First-principles data

With DFT-r2SCAN, we obtain for Co₂Pd (space group Fd3̄m, no. 227) a Co 3d electron count per atom (filled states) of 7.7, an occupied Co 3d band center relative to the Fermi level of -3.21 eV, a Pd 4d electron count per atom (filled states) of 9.3 and an occupied Pd 4d band center relative to the Fermi level of -3.27 eV. With r2SCAN+rVV10, we obtain for C₁₂H₁₅NO (space group P2₁, no. 4) a C 2p electron count per atom (filled states) of 2.9, a VBM-referenced center of mass of the occupied C 2p partial DOS of -4.29 eV, a H 1s electron count per atom (filled states) of 0.7, a VBM-referenced center of mass of the occupied H 1s partial DOS of -4.74 eV, an O 2p electron count per atom (filled states) of 4.6 and a VBM-referenced center of mass of the occupied O 2p partial DOS of -3.55 eV. With DFT-r2SCAN, we obtain for CoGe₂ (space group C2/m, no. 12) a Co 3d electron count per atom (filled states) of 8.0, an occupied Co 3d band center relative to the Fermi level of -1.93 eV, a Ge 4s electron count per atom (filled states) of 1.5, an occupied Ge 4s band center relative to the Fermi level of -8.63 eV, a Ge 4p electron count per atom (filled states) of 2.7 and an occupied Ge 4p band center relative to the Fermi level of -4.23 eV. With DFT-r2SCAN, we obtain for Ba₂SrGa₂ (space group P3̄m1, no. 164) a Ba 5p electron count per atom (filled states) of 6.0, an occupied Ba 5p band center relative to the Fermi level of -14.35 eV, a Ga 4s electron count per atom (filled states) of 1.7, an occupied Ga 4s band center relative to the Fermi level of -5.70 eV, a Ga 4p electron count per atom (filled states) of 2.9 and an occupied Ga 4p band center relative to the Fermi level of -1.14 eV. With DFT-r2SCAN, we obtain for Mg₂Zn₄Ga₅ (space group Immm, no. 71) a Zn 3d electron count per atom (filled states) of 10, an occupied Zn 3d band center relative to the Fermi level of -7.90 eV, a Ga 4s electron count per atom (filled states) of 1.3, an occupied Ga 4s band center relative to the Fermi level of -6.36 eV, a Ga 4p electron count per atom (filled states) of 2.6 and an occupied Ga 4p band center relative to the Fermi level of -4.12 eV. With DFT-r2SCAN, we obtain for NiIrTe₆ (space group R3̄, no. 148) a Ni 3d electron count per atom (filled states) of 8.8, an occupied Ni 3d band center relative to the Fermi level of -2.61 eV, an Ir 5d electron count per atom (filled states) of 8.0, an occupied Ir 5d band center relative to the Fermi level of -3.32 eV, a Te 5s electron count per atom (filled states) of 1.9 and an occupied Te 5s band center relative to the Fermi level of -11.71 eV. Calculations on Ta4MoOSe9 (space group R3m) with r2SCAN+rVV10 yield a Ta 5d electron count per atom (filled states) of 3.4, an occupied Ta 5d band center relative to the Fermi level of -2.89 eV, a Mo 4d electron count per atom (filled states) of 4.9, an occupied Mo 4d band center relative to the Fermi level of -2.77 eV, an O 2p electron count per atom (filled states) of 4.8 and an occupied O 2p band center relative to the Fermi level of -5.47 eV. With DFT-r2SCAN, we obtain for ordered Ni₂Ge₀.₅Si₀.₅ (space group Pnma, no. 62) a Ni 3d electron count per atom (filled states) of 8.9, an occupied Ni 3d band center relative to the Fermi level of -2.18 eV, a Ge 4s electron count per atom (filled states) of 1.5, an occupied Ge 4s band center relative to the Fermi level of -9.70 eV, a Ge 4p electron count per atom (filled states) of 3.1 and an occupied Ge 4p band center relative to the Fermi level of -4.38 eV. Calculations on Zr₄Ni (space group P1̄, no. 2) with DFT-r2SCAN yield a Zr 4d electron count per atom (filled states) of 3.1, an occupied Zr 4d band center relative to the Fermi level of -1.52 eV, a Ni 3d electron count per atom (filled states) of 8.8 and an occupied Ni 3d band center relative to the Fermi level of -2.33 eV. Calculations on Pu₂O₂Cl₅ (space group Cmmm, no. 65) with r2SCAN+U yield a Cl 3p electron count per atom (filled states) of 5.3 and an occupied Cl 3p band center relative to the Fermi level of -1.84 eV. With DFT-r2SCAN, we obtain for Li3U2PuS6 (space group C2/m) a U 6d electron count per atom (filled states) of 2.2, a U 5f electron count per atom (filled states) of 3.0, an occupied U 5f band center relative to the Fermi level of -0.85 eV, a Pu 6d electron count per atom (filled states) of 2.0, a Pu 5f electron count per atom (filled states) of 5.4 and an occupied Pu 5f band center relative to the Fermi level of -1.01 eV. Calculations on MgZr₅Al₃ (space group P6₃/mcm, no. 193) with DFT-r2SCAN yield a Zr 4d electron count per atom (filled states) of 3.2, an occupied Zr 4d band center relative to the Fermi level of -1.42 eV, an Al 3p electron count per atom (filled states) of 2.4 and an occupied Al 3p band center relative to the Fermi level of -2.00 eV. Calculations on Ba₂HfTaS₆ (space group R3̄m, no. 166) with DFT-r2SCAN yield a Ba 5p electron count per atom (filled states) of 6.0, an occupied Ba 5p band center relative to the Fermi level of -13.92 eV, a Hf 5d electron count per atom (filled states) of 2.9, a Ta 5d electron count per atom (filled states) of 3.7, a S 3p electron count per atom (filled states) of 4.9 and an occupied S 3p band center relative to the Fermi level of -3.51 eV. With DFT-r2SCAN, we obtain for Bi₂MgIrO₆ (space group P2₁/c, no. 14) a Bi 6s electron count per atom (filled states) of 1.8, an occupied Bi 6s band center relative to the Fermi level of -9.60 eV, a Bi 6p electron count per atom (filled states) of 1.3, an occupied Bi 6p band center relative to the Fermi level of -4.93 eV, an Ir 5d electron count per atom (filled states) of 6.7 and an occupied Ir 5d band center relative to the Fermi level of -3.54 eV. With r2SCAN+rVV10, we obtain for CsKSiSe₂S (space group C2/m, no. 12) a Cs 5p electron count per atom (filled states) of 6.0, a VBM-referenced center of mass of the occupied Cs 5p partial DOS of -7.68 eV, a K 3p electron count per atom (filled states) of 6.0, a VBM-referenced center of mass of the occupied K 3p partial DOS of -13.16 eV, a Si 3p electron count per atom (filled states) of 2.2 and a Se 4p electron count per atom (filled states) of 4.9. With DFT-r2SCAN, we obtain for Sc₂PdIn₈ (space group P4/mmm, no. 123) an In 5p electron count per atom (filled states) of 2.1 and an occupied In 5p band center relative to the Fermi level of -3.59 eV. Calculations on SrSn2GeBr8 (space group P2/m) with r2SCAN+rVV10 yield a Sn 5s electron count per atom (filled states) of 2.0, a VBM-referenced center of mass of the occupied Sn 5s partial DOS of -5.46 eV, a Sn 5p electron count per atom (filled states) of 1.4, a Ge 4s electron count per atom (filled states) of 1.9, a VBM-referenced center of mass of the occupied Ge 4s partial DOS of -6.84 eV and a Ge 4p electron count per atom (filled states) of 1.6. Calculations on MnHCl₃ (space group P1̄, no. 2) with r2SCAN+U+rVV10 yield a Mn 3d electron count per atom (filled states) of 5.2, a VBM-referenced center of mass of the occupied Mn 3d partial DOS of -2.91 eV, a H 1s electron count per atom (filled states) of 0.4, a VBM-referenced center of mass of the occupied H 1s partial DOS of -6.32 eV, a Cl 3p electron count per atom (filled states) of 5.5 and a VBM-referenced center of mass of the occupied Cl 3p partial DOS of -2.67 eV. Calculations on FePtAs₆ (space group C2/m, no. 12) with DFT-r2SCAN yield an As 4p electron count per atom (filled states) of 3.3 and a VBM-referenced center of mass of the occupied As 4p partial DOS of -4.27 eV. With DFT-r2SCAN, we obtain for Sr₃InAlSn₂ (space group Imm2, no. 44) an In 5s electron count per atom (filled states) of 1.2, an occupied In 5s band center relative to the Fermi level of -6.11 eV, an In 5p electron count per atom (filled states) of 2.6, an occupied In 5p band center relative to the Fermi level of -2.39 eV, an Al 3p electron count per atom (filled states) of 2.6 and an occupied Al 3p band center relative to the Fermi level of -2.57 eV. With r2SCAN+U+rVV10, we obtain for AlCrO₂Cl₂ (space group Pmm2, no. 25) a Cl 3p electron count per atom (filled states) of 5.4 and a VBM-referenced center of mass of the occupied Cl 3p partial DOS of -2.91 eV. With DFT-r2SCAN, we obtain for BaSn₂Ge₂ (space group I4/mmm, no. 139) a Ba 5p electron count per atom (filled states) of 6.0, an occupied Ba 5p band center relative to the Fermi level of -14.47 eV, a Sn 5s electron count per atom (filled states) of 1.6, an occupied Sn 5s band center relative to the Fermi level of -6.98 eV, a Sn 5p electron count per atom (filled states) of 2.6 and an occupied Sn 5p band center relative to the Fermi level of -3.32 eV. With r2SCAN+rVV10, we obtain for C₁₃H₁₀CdCl₂N₆ (space group P1̄, no. 2) a Cd 4d electron count per atom (filled states) of 10, a VBM-referenced center of mass of the occupied Cd 4d partial DOS of -6.05 eV, a C 2p electron count per atom (filled states) of 2.6, a VBM-referenced center of mass of the occupied C 2p partial DOS of -4.73 eV, a N 2p electron count per atom (filled states) of 3.7 and a VBM-referenced center of mass of the occupied N 2p partial DOS of -3.80 eV. With r2SCAN+rVV10, we obtain for Ag2BiCl5 (space group C2/c) an Ag 4d electron count per atom (filled states) of 9.9, a VBM-referenced center of mass of the occupied Ag 4d partial DOS of -1.83 eV, a Bi 6s electron count per atom (filled states) of 2.0, a VBM-referenced center of mass of the occupied Bi 6s partial DOS of -9.88 eV, a Bi 6p electron count per atom (filled states) of 1.8 and a Cl 3p electron count per atom (filled states) of 5.5.